First-principles data

gaseous SnEtCl, name: chloro(ethyl)tin / CCSD(T)//ωB97X-D3(BJ) (remark: not checked against measurements) / vertical IP: 8.56 eV / adiabatic ionisation energy: 8.20 eV / electron affinity at the fixed neutral geometry: 1.08 eV / adiabatic electron affinity EA_ad: 1.25 eV / negative-ion vertical detachment energy: 1.33 eV
gaseous CF3OCF3, name: bis(trifluoromethyl) ether / ωB97M-V//ωB97X-D3(BJ) / vertical IP: 14.10 eV / adiabatic ionisation energy: 12.93 eV
gaseous TeH(vinyl), name: hydrido(vinyl)tellurium / PBE0-D3(BJ)//ωB97X-D3(BJ) (remark: not checked against measurements) / vertical IP: 8.25 eV / adiabatic ionisation energy: 8.09 eV
gaseous ZrOF, name: fluorooxozirconium / B2GP-PLYP-D3(BJ)//ωB97X-D3(BJ) (remark: not checked against measurements) / vertical IP: 7.19 eV / adiabatic ionisation energy: 7.17 eV / electron affinity at the fixed neutral geometry: 1.38 eV / adiabatic electron affinity EA_ad: 1.45 eV / negative-ion vertical detachment energy: 1.46 eV
gaseous Ga(EtCp), name: (ethylcyclopentadienyl)gallium / PBE0-D3(BJ)//ωB97X-D3(BJ) (remark: not checked against measurements) / vertical IP: 8.34 eV / adiabatic ionisation energy: 7.73 eV
gaseous IrH(chd), name: (1,3-cyclohexadiene)hydridoiridium / B2GP-PLYP-D3(BJ)//ωB97X-D3(BJ) (remark: not checked against measurements) / vertical IP: 7.77 eV / adiabatic ionisation energy: 7.60 eV / electron affinity at the fixed neutral geometry: 0.31 eV / adiabatic electron affinity EA_ad: 0.54 eV / negative-ion vertical detachment energy: 0.61 eV
gaseous LuI2, name: lutetium diiodide / CCSD(T)//ωB97X-D3(BJ) (remark: not checked against measurements) / vertical IP: 6.78 eV / adiabatic ionisation energy: 6.77 eV / adiabatic electron affinity EA_ad: 2.01 eV
gaseous GaBr3(CO), name: tribromo(carbonyl)gallium / CCSD(T)//ωB97X-D3(BJ) (remark: not checked against measurements) / vertical IP: 10.61 eV / adiabatic ionisation energy: 10.05 eV / electron affinity at the fixed neutral geometry: 0.06 eV / adiabatic electron affinity EA_ad: 1.83 eV / negative-ion vertical detachment energy: 2.90 eV